DFT results

α-cristobalite SiO2(101) with 4.9 single silanols per nm², C atom (in CHCl2HfO2; bonded to H and 2 O) of the adsorbed product of the step O-HfCl3* + HCOOH → O-HfCl2(O2CH)* + HCl (earlier: HfCl4 binds at O-H and loses Cl as HCl), coverage 0.61 per nm²; PBEsol ΔSCF on r²SCAN+rVV10 geometries (remark: not checked against measurements; the product may have lower forms; less sure, as electrons probably drifted into a level that the hole pulls down); core-level C 1s binding-energy shift (relative to C bonded to H and 2 O in gaseous HCOOH): -0.72 eV
Ru(0001) with a quarter monolayer of atomic oxygen adsorbed at hcp hollows in a (2×2) arrangement, C atom (bonded to 2 H, C and Ru, and to Ru of the surface) of intact adsorbed (2,4-dimethylpentadienyl)(ethylcyclopentadienyl)ruthenium, at a coverage of 0.99/nm²; RPBE ΔSCF on r²SCAN+rVV10 geometries (remark: not checked against measurements); core-level C 1s binding-energy shift (relative to C bonded to 2 H, C and Ru in gaseous Ru(EtCp)(dmpd), after adding the adsorbate-free surface's work function): 0.11 eV